First-principles data

Within DFT-HSE06, K2CaH3F [Immm] is found to have a calculated band gap of 4.43 eV. monoclinic ordered Ba$_{1.5}$Sr$_{0.5}$TeBr$_{2}$ [Pm] was studied in GLLB-SC (remark: doubtful), where its electron band mass equals 0.65 m0. Within DFT-r2SCAN, TaMoAs2 [Imm2] (-1% biaxial strain in the (100) plane) is found to have an a-axis lattice constant of 3.403 angstrom, a lattice parameter b of 3.394 angstrom, a lattice parameter c of 11.47 angstrom, a volumetric mass density of 10.70 g/cm3, an average nearest-neighbor distance ⟨d$_{NN}$⟩ of 2.571 angstrom and a min. As–1NN distance of 2.563 angstrom. tetragonal CuIr$_{2}$Zr [P4/mmm] was studied in DFT-HSE06, where its θ$_{D}$ from elastic constants equals 362.0 K. Within DSH, Ba2ZnO3 [Immm] is found to have a calculated minimum direct band gap of 4.680 eV. trigonal Al$_{8}$N$_{5}$P$_{3}$ [P3m1] was studied in LAK, where its near-Fermi-level density of states (DOS, window half-width ≈ 0.4 eV) equals 0.031 states/eV per atom. Within DFT-HSE06, CsSnGaF6 [P1] (-1.2% uniaxial strain along [001]) (remark: doubtful: this method may have relaxed the cell to another structure than the given one) is found to have a calculated minimum direct band gap of 6.066 eV. Within PET-OMat-S (machine-learned potential), cubic FeMn$_{3}$Co$_{4}$ [Im$\bar{3}$m] is found to have a volume of 11.6 Å³ per atom.